Co4Pd intermetallic [R-3m] | r²SCAN | elastic stiffness c13 113.0 GPa | elastic stiffness c33 368.9 GPa | elastic stiffness c44 76.40 GPa | largest atomic spin magnetic moment 2.006 Bohr magnetons | ν_H 0.300 | longitudinal sound velocity v_l (polycrystalline) 5.795 km s⁻¹
TaCu2 [P6/mmm] | GGA-PBEsol | elastic stiffness c13 106.8 GPa | elastic stiffness c33 391.4 GPa | elastic stiffness c44 57.89 GPa | ν_H 0.301 | longitudinal sound velocity v_l (polycrystalline) 4.974 km s⁻¹ | polycrystalline shear wave velocity 2.654 km s⁻¹
Ga3B4P7 [I-4m2] | GGA-PBEsol | elastic stiffness c13 74.24 GPa | elastic stiffness c33 242.9 GPa | elastic stiffness c44 106.0 GPa | ν_H 0.205 | Vickers hardness H_V from an empirical formula 13.71 GPa
PdCo2NiGe2 [P3m1] | GGA-PBEsol | elastic stiffness c13 130.1 GPa | elastic stiffness c33 279.5 GPa | elastic stiffness c44 55.91 GPa | largest atomic spin magnetic moment 0.230 Bohr magnetons | ν_H 0.360 | longitudinal sound velocity v_l (polycrystalline) 5.410 km s⁻¹
ordered Ca2NBr0.5I0.5 [R-3m] | GGA-PBEsol | elastic stiffness c13 26.15 GPa | elastic stiffness c33 102.6 GPa | elastic stiffness c44 31.14 GPa | ν_H 0.234 | longitudinal sound velocity v_l (polycrystalline) 5.258 km s⁻¹ | polycrystalline shear wave velocity 3.100 km s⁻¹
potassium lithium palladium chloride KLiPdCl6 [P312] | GGA-PBEsol | elastic stiffness c13 10.29 GPa | elastic stiffness c33 18.92 GPa | elastic stiffness c44 6.93 GPa | ν_H 0.307 | longitudinal sound velocity v_l (polycrystalline) 3.065 km s⁻¹ | polycrystalline shear wave velocity 1.616 km s⁻¹
CrSb3S8 [R-3m] | rVV10 | elastic stiffness c13 12.89 GPa | elastic stiffness c33 37.45 GPa | elastic stiffness c44 9.63 GPa | largest atomic spin magnetic moment 2.171 Bohr magnetons | ν_H 0.258
Sc2TaCo3 intermetallic [P4/mmm] | GGA-PBEsol | elastic stiffness c13 103.7 GPa | elastic stiffness c33 211.8 GPa | elastic stiffness c44 59.48 GPa | largest atomic spin magnetic moment 0.635 Bohr magnetons | ν_H 0.320 | longitudinal sound velocity v_l (polycrystalline) 5.066 km s⁻¹
Ga3AlN3P [R3m] | PBEsol+D3(BJ) | elastic stiffness c13 90.12 GPa | elastic stiffness c33 302.5 GPa | elastic stiffness c44 66.43 GPa | ν_H 0.292 | Vickers hardness H_V from an empirical formula 11.76 GPa
HfZrAuAg intermetallic [P4mm] | GGA-PBEsol | elastic stiffness c13 112.5 GPa | elastic stiffness c33 192.6 GPa | elastic stiffness c44 84.97 GPa | ν_H 0.308 | longitudinal sound velocity v_l (polycrystalline) 4.198 km s⁻¹ | polycrystalline shear wave velocity 2.212 km s⁻¹
RbLi2BiCl6 [R-3] | r²SCAN | elastic stiffness c13 7.74 GPa | elastic stiffness c33 22.50 GPa | elastic stiffness c44 5.30 GPa | ν_H 0.286 | longitudinal sound velocity v_l (polycrystalline) 2.981 km s⁻¹ | polycrystalline shear wave velocity 1.633 km s⁻¹
IrRh2Zn intermetallic [I-4m2] | GGA-PBEsol | elastic stiffness c13 211.0 GPa | elastic stiffness c33 367.7 GPa | elastic stiffness c44 154.6 GPa | ν_H 0.310 | longitudinal sound velocity v_l (polycrystalline) 5.434 km s⁻¹ | polycrystalline shear wave velocity 2.850 km s⁻¹
BaB2GeO6 [R-3] | GGA-PBEsol | elastic stiffness c13 84.78 GPa | elastic stiffness c33 120.5 GPa | elastic stiffness c44 34.31 GPa | ν_H 0.318
RbGaPH [P3m1] | GGA-PBEsol | elastic stiffness c13 20.28 GPa | elastic stiffness c33 45.47 GPa | elastic stiffness c44 25.49 GPa | ν_H 0.230 | longitudinal sound velocity v_l (polycrystalline) 4.424 km s⁻¹ | polycrystalline shear wave velocity 2.620 km s⁻¹
Si7C4Ge3 [R3] | GFN1-xTB (tight binding) | elastic stiffness c13 61.97 GPa | elastic stiffness c33 269.5 GPa | elastic stiffness c44 66.50 GPa | ν_H 0.254 | Vickers hardness H_V from an empirical formula 11.50 GPa
vanadium tin oxide VSnO4 [I41md] | GGA-PBEsol | elastic stiffness c13 154.4 GPa | elastic stiffness c33 423.8 GPa | elastic stiffness c44 104.8 GPa | largest atomic spin magnetic moment 0.862 Bohr magnetons | ν_H 0.310 | longitudinal sound velocity v_l (polycrystalline) 7.542 km s⁻¹
mercury zinc sulfide HgZn2S3 [R3m] | GGA-PBEsol | elastic stiffness c13 48.86 GPa | elastic stiffness c33 134.2 GPa | elastic stiffness c44 22.82 GPa | ν_H 0.337 | longitudinal sound velocity v_l (polycrystalline) 4.316 km s⁻¹ | polycrystalline shear wave velocity 2.142 km s⁻¹
ordered ScTe0.5Se0.5 [P-6m2] | GGA-PBEsol | elastic stiffness c13 70.05 GPa | elastic stiffness c33 135.9 GPa | elastic stiffness c44 73.05 GPa | ν_H 0.261 | longitudinal sound velocity v_l (polycrystalline) 4.999 km s⁻¹ | polycrystalline shear wave velocity 2.843 km s⁻¹
HfTaNb intermetallic [P3m1] | GGA-PBEsol | elastic stiffness c13 108.5 GPa | elastic stiffness c33 243.9 GPa | elastic stiffness c44 49.09 GPa | ν_H 0.364 | longitudinal sound velocity v_l (polycrystalline) 4.074 km s⁻¹ | polycrystalline shear wave velocity 1.886 km s⁻¹
ScTa4Fe5 intermetallic [P4/mmm] | GGA-PBEsol | elastic stiffness c13 142.9 GPa | elastic stiffness c33 320.1 GPa | elastic stiffness c44 68.94 GPa | largest atomic spin magnetic moment 1.130 Bohr magnetons | ν_H 0.330 | longitudinal sound velocity v_l (polycrystalline) 5.014 km s⁻¹
ordered CsSrP0.5As0.5 [P4mm] | GGA-PBEsol | elastic stiffness c13 13.65 GPa | elastic stiffness c33 34.73 GPa | elastic stiffness c44 4.28 GPa | ν_H 0.308
SbAt3 [R-3] | optB88-vdW | elastic stiffness c13 7.00 GPa | elastic stiffness c33 17.97 GPa | elastic stiffness c44 5.63 GPa | ν_H 0.276
Hf3Mn2Fe intermetallic [P4/mmm] | GGA-PBEsol | elastic stiffness c13 101.1 GPa | elastic stiffness c33 315.8 GPa | elastic stiffness c44 61.57 GPa | largest atomic spin magnetic moment 0.775 Bohr magnetons | ν_H 0.308 | longitudinal sound velocity v_l (polycrystalline) 4.637 km s⁻¹
Ti2TaNi [P4/mmm] | GGA-PBEsol (remark: doubtful: it relaxed to a cell whose proportions differ from the given one's by over 8%) | elastic stiffness c13 161.2 GPa | elastic stiffness c33 157.8 GPa | elastic stiffness c44 81.54 GPa | ν_H 0.398 | longitudinal sound velocity v_l (polycrystalline) 4.763 km s⁻¹ | polycrystalline shear wave velocity 1.960 km s⁻¹